Computed values

Compound & Symmetry & System & Theory & E$_{vac}$ − E$_{VBM}$ [eV] \\
\hline
SrTi2O5 & C2 & (001) surface, ending in half a plane of Sr over O, from the bulk band edges & HSE & 5.42 \\
wurtzite BP(11-20) surface & P6$_{3}$mc, #186 & BP-terminated, with BP beneath, from the bulk band edges & HSE & 5.28 \\
1:2 ordered perovskite Ba$_{3}$MgO$_{9}$Ta$_{2}$(01-12) surface & - & terminated by half a layer of O, with BaTaO beneath, from the bulk band edges & r²SCAN & 5.76 \\
CdHgSe$_{2}$(101) surface & I-42d, #122 & terminated by half a layer of Hg, with Se and Hg beneath, from the bulk band edges & HSE & 6.26 \\
Ca2VN3 & C2/c & (010) surface, ending in 2 Ca over 2 N, from the bulk band edges & HSE & 3.11 \\
AuBiOTe(102) surface & P4/nmm, #129 & AuO-terminated, with Te beneath, from the bulk band edges & HSE & 4.74 \\
Cd$_{4}$Se$_{3}$Te(010) surface & Pmm2, #25 & CdSe-terminated, with CdTe beneath, from the bulk band edges & r2SCAN+rVV10 & 5.61 \\
CsF$_{4}$Sb(010) surface & Pbam, #55 & terminated by 2 F, with half a layer of Sb and 2 F beneath, from the bulk band edges & HSE & 7.75 \\
CeHf3O8 & P-1 & (010) surface, ending in O over O and O, from the bulk band edges & r²SCAN & 7.33 \\
tetragonal perovskite O$_{3}$SnTi(210) surface & - & terminated by half a layer of SnO, with TiO$_{2}$ beneath, from the bulk band edges & HSE & 5.70 \\
FeNiO$_{5}$P(010) surface & Pnma, #62 & terminated by half a layer of Ni, with O beneath, from the bulk band edges & HSE & 7.66 \\
olivine-type Al$_{2}$MgS$_{4}$(110) surface & - & AlS$_{4}$-terminated, with Mg beneath, from the bulk band edges & HSE & 7.88 \\
Cu$_{2}$GaInS$_{4}$(110) surface & I-4, #82 & S-terminated, with CuGa beneath, from the bulk band edges & HSE & 5.98 \\
Mo$_{2}$Ni$_{3}$O$_{11}$Te(11-1) surface & C2/m, #12 & O-terminated, with O and O beneath, from the bulk band edges & r2SCAN+U & 7.41 \\
C$_{6}$H$_{12}$Cl$_{2}$GeSe$_{2}$(010) surface & Cmc2$_{1}$, #36 & H-terminated, with GeCSe$_{2}$ beneath, from the bulk band edges & r2SCAN+rVV10 & 4.60 \\
Ba$_{2}$CoLa$_{2}$O$_{12}$Te$_{2}$(01-12) surface & R-3, #148 & LaO-terminated, with O beneath, from the bulk band edges & r2SCAN+U & 5.04 \\